compound & symmetry & case & functional & remark & result \\
\hline
CoNi3In12 & Amm2 & - & DFT (r2SCAN) & - & density 7.980 g/cm³; mean distance to the nearest neighbour 2.609 Å; lattice constant a 7.202 Å; lattice constant b 9.619 Å; lattice constant c 9.689 Å; mean distance from Co to its 9 nearest neighbours 2.688 Å \\
manganese tantalum fluoride (MnTa2F12) & #2 & - & DFT (LDA) & doubtful: it includes the strain energy of another functional's geometry & energy of formation -3.35 eV/atom \\
La8PtAs3Te4 & #166 & neutral interstitial Te, 32-atom cell & DFT (PBEsol) & - & density of states within about 0.4 eV of the Fermi level 0.513 states/eV per atom \\
FeNi2 intermetallic & - & (001) film, about 9 Å thick, with Co for the outermost Fe & DFT (PBEsol) & - & work function 4.88 eV \\
TiFe2Ir intermetallic & #216 & Ag-on-Ir substitution, 1 in 8 & DFT (PBEsol) & - & substitution energy 2.02 eV \\
MnNiSn intermetallic & #216 & Fe-on-Ni substitution, 1 in 8 & BLYP & doubtful & density of states within about 0.4 eV of the Fermi level 0.629 states/eV per atom; spin polarisation near the Fermi level 26.56 %; net spin moment of the cell 22.52 μB; largest spin moment on one atom 3.204 μB \\
cobalt zinc silicide (Co2ZnSi) & #123 & (1 1 0) surface plane, 15.2 Å film & hybrid DFT (HSE06) & - & theoretical band gap 0.00 eV \\
YPdAuIn intermetallic & #216 & - & r2SCAN+SOC & - & density of states within about 0.4 eV of the Fermi level 0.461 states/eV per atom \\
actinium cadmium bismuth oxide (AcCd2BiO6) & #146 & Ag-on-Cd substitution (site 2 of 2), 1 in 6 & hybrid DFT (HSE06) & - & theoretical widest gap near the Fermi level 1.920 eV; theoretical gap between filled and empty levels 1.050 eV; net spin moment of the cell 1 μB; largest spin moment on one atom 0.456 μB \\
TaRu2In intermetallic & #123 & Tl-on-In substitution, 1 in 8 & DFT (r2SCAN) & - & substitution energy 1.32 eV \\
Rb2YScS4 & P-3m1 & (11-20) surface, 5.9 Å film & DFT (r2SCAN) & - & electron affinity 2.42 eV \\
ZrRh5In4 intermetallic & #123 & - & DFT (PBEsol) & - & density of states within about 0.2 eV of the Fermi level 0.450 states/eV per atom \\
InGa3Se2S2 & #164 & - & r2SCAN+D3(BJ) & - & theoretical widest gap near the Fermi level 1.460 eV; theoretical gap between filled and empty levels 1.460 eV \\
Mg2WRh3 intermetallic & #123 & - & optB86b-vdW & - & density of states within about 0.4 eV of the Fermi level 0.622 states/eV per atom \\
Ge7SSe2Te4 & #8 & neutral Se-on-Te antisite defect (site 3 of 4), 42-atom cell, from the pure elements & MS0 & doubtful: it includes the strain energy of another functional's geometry & defect formation energy -0.13 eV \\
lanthanum cobalt carbide (LaCoC2) & #38 & (0 1 0) surface plane, 11.3 Å film & DFT (r2SCAN) & - & density of states within about 0.2 eV of the Fermi level 0.269 states/eV per atom \\